Simulation summary

[r²SCAN+U+rVV10] CuZn9O10 in P1: ΔE_f = -1.57 eV atom⁻¹
[r2SCAN] Zn2Co3IrS8 in P-43m: ΔE_f = -0.64 eV atom⁻¹
[r²SCAN+DMFT at 600 K] VMo2N4 in Pnnm, double counting: following, bands: r2scan, kelvin: 600: relative DMFT spectral weight of the magnetic ions at the poorer gap edge (taken as 0 for no gap or a gap set by a wide band) = 0.00 %
[r²SCAN+rVV10] ZrSnW2N6 in P4/mmm: total magnetic moment per atom = 0.00 μB/atom
[r²SCAN+U+rVV10, by a search for non-collinear orders] KFeH4P4O14 in P-1: net magnetic moment (non-collinear calculation) = 0.00 μB per formula unit
[r2SCAN] Zr3Ti2Mn3 in R-3m: total magnetic moment per atom = 0.11 μB/atom
[r2SCAN] TiGe3 in I4/mmm: theoretical E_gap = 0.00 eV
[r²SCAN+rVV10] NiCoSnS4 in P1: D_calc = 4.96 g/cm3, energy relative to competing phases = 151 meV/atom, crystal binding energy relative to isolated atoms = 4.06 eV atom⁻¹
[r2SCAN] CuGe3 in P63/mmc: theoretical E_gap = 0.00 eV
[r2SCAN] Ba3Zn2O5 in Pbca: D_calc = 6.08 g/cm3, energy relative to competing phases = 59 meV/atom, crystal binding energy relative to isolated atoms = 4.65 eV atom⁻¹
[r2SCAN] Mn3Co in Cmcm, (010) surface: surface energy γ = 1.88 J/m^2
[r2SCAN] cubic CoSe2 in Pa-3: ΔE_f = -0.33 eV atom⁻¹; vs observed: formation enthalpy -92.5 kJ/mol, or -0.32 eV/atom (298.15 K, from cell measurements at 343 to 431 K, electrochemical cell)
[r2SCAN] Al2O3 (alumina) in Pna21: D_calc = 3.77 g/cm3, energy relative to competing phases = 25 meV/atom, crystal binding energy relative to isolated atoms = 6.42 eV atom⁻¹; vs observed: density 3.72 g/cm³ (κ); Al2O3 (corundum, R-3c): cohesive energy 731 kcal/mol, or 6.34 eV per atom
[HSE06] Li2Tc4O9 in C2/c: theoretical smallest direct band-gap energy E_g,dir = 2.22 eV
[r²SCAN+rVV10] GeV3OS4 in P2: D_calc = 4.22 g/cm3, energy relative to competing phases = 244 meV/atom, crystal binding energy relative to isolated atoms = 4.90 eV atom⁻¹, density of states at the Fermi level = 0.13 per eV per atom
[r2SCAN] LiMnPd2 in P-6m2: total magnetic moment per atom = 0.00 μB/atom